Calculated properties

At the r2SCAN level, Ac9BaON8H in P4/m shows a mean atomic volume of 21.0 Å³ per atom.